DFT results

1. AgSe (space group No. 87): PBEsol volume 23.8 Å3/atom